Mn<sub>4</sub>BC (space group I422); r²SCAN (remark: doubtful: the cell and its end members may not have kept one structure); energy of mixing from Mn2B and Mn2C in the I4/mcm structure 93.79 meV/atom